compound	symmetry	system	method	remark	surface energy per unit area [J/m^2]
(100)-oriented Cs$_{2}$RbNbOF$_{5}$ surface	I4mm	13.3 Å film	r2SCAN+D3(BJ)-ATM	-	0.3
(100)-oriented Fe$_{6}$Ga$_{2}$Al surface	C2/m	7.9 Å film	GGA-PBEsol	doubtful: the cells may differ in a second way, such as a distortion that only some of them made, so their differences needn't come from the stated change	2.0
MgYAu2Zn2	P-3m1	(11-20) surface, 6.7 Å film	HSE	doubtful: it includes the strain energy of another functional's geometry	1.2
(110)-oriented Al$_{2}$AsBi surface	I$\bar{4}$2d	6.4 Å film	rev-vdW-DF2	doubtful: it includes the strain energy of another functional's geometry	0.7
(10$\bar{1}$0)-oriented Ti$_{2}$NiAl$_{3}$ surface	P6$_{3}$/mmc	13.2 Å film	r²SCAN	doubtful	1.8
(010)-oriented VNb$_{2}$TaO$_{8}$ surface	Imm2	6.8 Å film	r²SCAN	not the ground state	0.7
(100)-oriented Sc$_{5}$NO$_{5}$ surface	C2/m	9.4 Å film	HISS	doubtful: it includes the strain energy of another functional's geometry	2.5
(110)-oriented MgMo$_{4}$Ir$_{5}$ surface	P4/mmm	7.8 Å film	HSE	doubtful: it includes the strain energy of another functional's geometry	3.1
(101)-oriented Ta$_{4}$CoSi surface	P4/mcc	3.9 Å film	r²SCAN	-	2.8
BeZnTe2	Pmc21	(010) surface, 7.1 Å film	PET-MAD-S 1.6 (machine-learned potential)	-	0.4
(100)-oriented LaIr$_{2}$GeP surface	P4/nmm	4.1 Å film	HSE	doubtful: it includes the strain energy of another functional's geometry	1.3
(100)-oriented TaRhNiCu surface	I$\bar{4}$m2	7.6 Å film	LDA	doubtful: it includes the strain energy of another functional's geometry	2.9